r2SCAN run on bcc W Σ3 (111)[1-10] symmetric tilt grain boundary containing Ta solute, W substitutional site, 2.0 Å off the boundary plane, 1 solute/0.70 nm² (remark: this method missed its lab check) finished: segregation energy from substitutional solution in bulk tungsten (negative when the solute is bound) = -0.01 eV